Simulation summary

According to r2SCAN meta-GGA, vacancy-mediated Pd diffusion in hexagonal niobium nitride (space group #187) (on N's site, paired with a vacancy of N, rich limits set by the pure elements or spontaneous vacancies, ignoring other compounds) (remark: this method missed its lab check; an upper bound; diffusion in real samples may be far faster) has a Q with thermal equilibrium vacancies (Nb-rich limit) of 4.68 eV and a Q with thermal equilibrium vacancies (N-rich limit) of 7.34 eV.
At the r2SCAN+rVV10//rev-vdW-DF2 level, NH3 adsorbed on Ir(111) precovered with 2.9 CH2CHCH2 per nm² (1.03 nm² cell) (remark: the same calculation in rev-vdW-DF2 missed its lab check on clean surfaces) shows an E_ads (negative if bound) of -0.94 eV and a weakening of adsorption relative to the clean surface (positive if weaker) of 0.54 eV.